Calculated properties

## Si(110) with 100% of its topmost atoms present as Si–H (one H each), band of the symmetric Hf-Cl stretch of Cl bonded to Hf (one mode per cell) at the reacting site after the step Si-H* + HfCl4 → Si-HfCl3* + HCl, 1.3 nm² surface cell
DFT (PBEsol) results
remark: not checked against measurements; the product may have lower forms; rough, from few k-points
IR intensity per cell summed over both in-plane directions: 0.5 km/mol

## α-cristobalite SiO2(101) with 4.9 single silanols per nm², band of the O-H stretch of OH bonded to Si (3 modes per cell) at the reacting site before the step O-H* + Hf(OMe)4 → O-Hf(OMe)3* + MeOH, 1.6 nm² cell
r2SCAN+rVV10 results
remark: not checked against measurements
surface-normal component of the infrared intensity per cell: 12 km/mol

## pristine β-Si3N4(0001), band of the N-C stretch of CH2 bonded to C and N (mixed with the rock of CH3 bonded to C; the 3rd highest in wavenumber of 3 such; one mode per cell) at the reacting site after the step Hf(NEtMe)4 → Hf(NEtMe)3* + NEtMe*, 1.5 nm² surface cell
rev-vdW-DF2 results
remark: not checked against measurements; the product may have lower forms
surface-normal component of the infrared intensity per cell: 2.8 km/mol